Simulation summary

Within HSE06+SOC, p-type carriers in ordered SrSe0.8S0.2 (space group I4/mmm, No. 139) is found to have a highest power factor over relaxation time (300 K) of 5.2 ×10¹⁰ W/(m K² s), a highest power factor over relaxation time (600 K) of 13 ×10¹⁰ W/(m K² s) and a highest power factor over relaxation time (900 K) of 25 ×10¹⁰ W/(m K² s).